Calculated properties

1. monoclinic MgCa5O6 in C2/m, No. 12: r2SCAN+rVV10 modulus of rigidity (G) 86 GPa, Young's modulus of elasticity 209 GPa